Compound  Symmetry  System  Theory  Remark  Result
Ca5NbN4F2  Amm2  Sb substituting for Nb, 1 in 4  optPBE-vdW  doubtful: it includes the strain energy of another functional's geometry  substitution energy 4.3 eV
Sr2AgGa  Amm2  (010) surface, 9.1 Å film  GGA-PBEsol  -  work function 2.9 eV